DFT results

A Cr dopant on a Mo site in bulk Janus 3R-molybdenum sulfide selenide was studied in r2SCAN+rVV10 with HSE06 band edges, where its (0/-1) charge transition level above the VBM equals 0.80 eV, its (0/-1) charge transition level below the CBM equals 0.57 eV, its (-1/-2) charge transition level above the VBM equals 1.29 eV and its (-1/-2) charge transition level below the CBM equals 0.08 eV.